Computed values

Mg5In4 (space group I4/mmm) by r²SCAN -> plasma frequency 7.44 eV, rms Fermi velocity 11.1 ×10⁵ m/s, resistivity times mean free path 10.5 ×10⁻¹⁶ Ω m², lowest plasma frequency 7.42 eV, highest plasma frequency 7.45 eV, resistivity times mean free path along best axis 10.1 ×10⁻¹⁶ Ω m²
ZrRh2 (space group C2/m) by r²SCAN -> plasma frequency 4.19 eV, rms Fermi velocity 3.79 ×10⁵ m/s, resistivity times mean free path 11.6 ×10⁻¹⁶ Ω m², lowest plasma frequency 3.53 eV, highest plasma frequency 4.60 eV, resistivity times mean free path along best axis 9.44 ×10⁻¹⁶ Ω m²